When Co7Cr [Fm-3m, cubic] is calculated with r2SCAN, the magnetic polarization J is 1.15 T and the spin polarisation at the Fermi level is -83 %.

We ran r²SCAN shifted to the HSE06 gap on LiAuCm4O8 [Cmmm] and found that its refractive index along the a axis at 589 nm is 2.29, its refractive index n_b at 589 nm is 2.12 and its refractive index along the c axis at 589 nm is 2.29.